Computed values

Compound, Case, Theory, Remark, Result
reaction Ru(Me-amd)2* → Ru(Me-amd)* + Me-amd* on Ru(0001), "Me-amd: N,N'-dimethylacetamidinate", harmonic transition-state theory on optB88-vdW//rev-vdW-DF2, the same calculation in rev-vdW-DF2 missed its lab check on barriers, "log10 of the forward rate constant in s⁻¹ (200 °C) 10.0; log10 of the forward rate constant in s⁻¹ (300 °C) 11.3; log10 of the forward rate constant in s⁻¹ (400 °C) 12.2; log10 of the backward rate constant in s⁻¹ (300 °C, per site at unit coverages) 9.5"
*MoCl5 → *MoCl4 + *Cl on Mo(110) predosed with chlorine to 8.0 atoms nm⁻², A = 1.12 nm², harmonic transition-state theory on RPBE//rev-vdW-DF2, "the layer rearranges into a higher form than its reference, and a lower one may exist; an adsorbed state may be short-lived; the barrier may be too high, as the path starts above the reactants' lowest state; the barrier may be too low, as DFT didn't follow the whole path; the reactant is unbound in this method, so this means little", log10 of the forward rate constant in s⁻¹ (200 °C) -5.7; log10 of the forward rate constant in s⁻¹ (300 °C) -2.9; log10 of the forward rate constant in s⁻¹ (400 °C) -0.9